DFT results

Calculations on C6H3Cl2NO2 (space group P21/m) (at 4 GPa) with PET-OMat-S+D3(BJ) (machine-learned potential) yield a wavenumber of the lowest-lying optical phonon at the Brillouin zone centre (negative if imaginary) of 44.06 cm^-1.
Calculations on NbAu₃Ni (space group C2/c, monoclinic) with PET-OMat-S (machine-learned potential) yield a wavenumber of the lowest-lying optical phonon at the Brillouin zone centre (negative if imaginary) of -32.35 cm^-1.
With PET-OMat-S (machine-learned potential), we obtain for Ni₇Sb (space group Fm3̄m, cubic) a wavenumber of the lowest-lying optical phonon at the Brillouin zone centre (negative if imaginary) of 98.22 cm^-1.
With SevenNet-l3i5 (machine-learned potential), we obtain for CaFeIrGe2 (space group I-4m2) a wavenumber of the lowest-lying optical phonon at the Brillouin zone centre (negative if imaginary) of 95.84 cm^-1.